Crystal	Functional	Remark	Thermodynamic threshold (T = 0 K) [eV]
dissociative electron attachment to gas-phase AsFBr yielding F⁻ and AsBr	PBE0-D3(BJ)//ωB97X-D3(BJ)	not checked against measurements	1.01
gas-phase electron-impact dissociative ionization e + ScCl₃ → ScCl₂⁺ + Cl + 2e	B2GP-PLYP-D3(BJ)//ωB97X-D3(BJ)	not checked against measurements	12.32
gas-phase dissociative ionization e⁻ + MoCp2(OH) → MoCp2 + OH⁺ + 2 e⁻	PBE0-D3(BJ)//ωB97X-D3(BJ)	not checked against measurements	15.97
gas-phase dissociative ionization e⁻ + SiEt(OMe) → SiEt⁺ + OCH3 + 2 e⁻	B2GP-PLYP-D3(BJ)//ωB97X-D3(BJ)	not checked against measurements	11.45